Compound & System & Functional & Calculated minimum vertical band gap [eV] \\
\hline
Zr$_{4}$Se$_{4}$TeS$_{3}$ & atomically thin sheet & PBE & 0.325 \\